dissociation of adsorbed SiH3CH3 into adsorbed SiH2CH3 and H on the Si-terminated C54-TiSi2(111) surface precovered with 4.4 CH3CH(CH3)O/nm², 1.36 nm² cell; rev-vdW-DF2 (remark: this method missed its lab check on clean surfaces' barriers; the surface itself rearranges; the layer rearranges into a lower form than its reference; an adsorbed state may be short-lived; the layer has a lower arrangement that the search missed; the saddle has no imaginary mode on a rigid slab; counts from the reactant's rearranged layer; the top may be too high, as its layer is in a higher form than the reactant's; the search may have missed a lower arrangement of the layer; a reactant or product has no intact minimum); Ea from the adsorbed reactant 1.24 eV
CH3OH(a) → CH2OH(a) + H(a) on the Mo(110) surface with a preadsorbed chlorine density of 8.9 atoms/nm², 1.12 nm² cell; rev-vdW-DF2 (remark: this method missed its lab check on clean surfaces' barriers; the layer rearranges into a higher form than its reference, and a lower one may exist); Ea from the adsorbed reactant 1.52 eV; reverse activation energy relative to the separately adsorbed products 0.52 eV; transition-state energy referenced to the vapor-phase reactant 1.32 eV